Computed values

r2SCAN predicts that a Zn atom (bonded to 4 O; 2.93 Å from the defect) at an O vacancy holding one H (charge -1; as H on metal; the missing O was bonded to 1 In, 2 Ga and 1 Zn; nearest metals Ga at 1.8 Å, In at 2.5 Å, Ga at 2.5 Å, Zn at 2.7 Å and Zn at 2.9 Å) in InGaZnO$_{4}$ in a low-density amorphous state at 5.53 g/cm³ (remark: not checked against measurements; a learned potential made the glass; it may ionize in a larger cell; metals trap two of the electrons, and in HSE06 such forms are almost never as stable as charge +1; includes a lasting rearrangement of the glass; without the cell's charged background, about 0.2 eV higher per unit of positive charge; with the core hole its sign may differ) has a Zn 1s XPS binding energy shift (initial-state approximation) referenced to the mean of all Zn sites in the defect-free film of -0.33 eV and an initial-state zinc 1s core-electron binding energy minus that of the same atom without the defect of -0.31 eV.